Computed values

W2MoPt (No. 123) by TPSS -> average DOS within approximately ±0.2 eV of the Fermi level 0.775 states/eV per atom, average band velocity magnitude at EF 6.197 10⁵ m/s